Simulation summary

crystal  symmetry  method  formation enthalpy [eV atom⁻¹]  experiment
chalcopyrite AlAgSe$_2$  -  optB86b-vdW  -0.59  -
3C-SiC  #216  rVV10  -0.17  formation enthalpy = -64 kJ/mol (3C)